Calculations on AlGaN2(10-10) covered by CoSn2 with r²SCAN yield an interfacial energy of 1.71 J/m^2. With r²SCAN with HSE06 band edges, we obtain for a-HfO2 covered by Hf3Pb (remark: a learned potential made the glass; doubtful) a barrier height Φ_Bp of 4.369 eV.